{"compound": "AgLaSeTe (11-20) surface", "space_group": "R-3m", "system": "9.5 Å film", "method": "HISS", "IP [eV]": 5.33}
{"compound": "HfTaV2S8", "space_group": "P2/m", "method": "PBEsol+DMFT", "largest persistent d-electron local moment in the paramagnet [μ_B]": 1.136, "highest instantaneous on-site magnetic moment of the d electrons [μ_B]": 2.020, "QP mass enhancement": 2.058}
{"compound": "VZnAgO4", "system": "(100)-oriented slab, about 8 Å thick, with Se for the outermost O", "method": "r2SCAN meta-GGA", "IP [eV]": 5.81}
{"compound": "Ni", "space_group": "Fm-3m", "system": "(110) surface, 12.2 Å film", "observed": "Ni (Fm-3m): mean surface energy 1.82 J/m²", "method": "DFT (PBEsol)", "surface energy [J/m2]": 2.69}